First-principles data

formula & symmetry & case & theory & remark & step formation energy per period [meV] & step formation energy per length [meV/Å] \\
\hline
Ni & Fm$\bar{3}$m & open step edge parallel to [11$\bar{2}$] between (111) terraces, non-reconstructed (465) vicinal slab, 1 ML step height, 12.2 Å terrace width & RPBE on rescaled PBEsol geometries & the same calculation in r2SCAN+rVV10 missed its lab check & 686 & 157.7 \\
Pt & Fm-3m & A step (close-packed, with a square microfacet) on the (111) surface, unreconstructed, one layer high, from the vicinal (335) surface with terraces 8.8 Å wide & r²SCAN+rVV10 on rescaled PBEsol geometries & this method missed its lab check; run without spin, though a magnetic state lies lower & 364 & 131.0 \\